Computed values

Calculations on TiN(111) with 1 ML NH on the next N sites and adsorbed NH₃ (1.08 intact molecules per nm²) with r²SCAN+rVV10 (remark: an idealized termination) yield a shortest hydrogen bond (N-H···N, from the surface's H to the acceptor) of 2.36 Å and a largest change in N-H bond length on adsorption of 0.004 Å. With r²SCAN+rVV10, we obtain for pyridine adsorbed on α-cristobalite SiO2(101) with 2.4 OSiMe3 and 2.4 OH per nm² (0.61 intact molecules per nm²) (remark: one of several forms of this termination) a shortest hydrogen bond (O-H···N, from the surface's H to the acceptor) of 1.64 Å. With r²SCAN+rVV10, we obtain for PhSH adsorbed on hydroxylated α-Al2O3(0001), with 15.3 bridging OH per nm² (0.73 intact molecules per nm²) a shortest hydrogen bond (S-H···O, from the adsorbate's H to the acceptor) of 2.16 Å, a largest change in S-H bond length on adsorption of 0.014 Å and a largest change in S-C bond length on adsorption of 0.011 Å. With r²SCAN+rVV10, we obtain for HNMe2 adsorbed on GaN(0001), with NH2 on three in four of the top Ga atoms and NH3 on the rest (0.95 intact molecules per nm²) (remark: the slab has an unscreened polarization field) a shortest hydrogen bond (N-H···N, from the surface's H to the acceptor) of 2.28 Å. Calculations on SiMe2(NMe2)2 adsorbed on amorphous Si3N4 with 4.3 NH2 and 4.3 NH per nm² (0.86 intact molecules per nm²) with r²SCAN+rVV10 (remark: one small patch, and a learned potential made the glass; the surface is metastable, as it has a lower form) yield a shortest hydrogen bond (N-H···N, from the surface's H to the acceptor) of 2.31 Å, a largest change in Si-N bond length on adsorption of 0.037 Å, a largest change in C-N bond length on adsorption of 0.016 Å and a largest change in C-H bond length on adsorption of 0.012 Å. Calculations on Mo(NtBu)2(NMe2)2 adsorbed on Si(100)-(2×1), with one OH and one H on each dimer, and every OH on the same side of the row (0.42 intact molecules per nm²) with r²SCAN+rVV10 (remark: at best metastable, as a reacted form is lower in r2SCAN+rVV10) yield a shortest hydrogen bond (O-H···N, from the surface's H to the acceptor) of 1.73 Å, a largest change in Mo-N bond length on adsorption of 0.044 Å and a largest change in C-N bond length on adsorption of 0.014 Å. Calculations on acetylacetone (enol) adsorbed on Ge(100)-(2×1), with one OH and one H on each dimer, and every OH on the same side of the row (0.78 intact molecules per nm²) with r²SCAN+rVV10 yield a shortest hydrogen bond (O-H···O, from the surface's H to the acceptor) of 1.82 Å, a largest change in O-H bond length on adsorption of -0.020 Å and a largest change in C-O bond length on adsorption of 0.010 Å.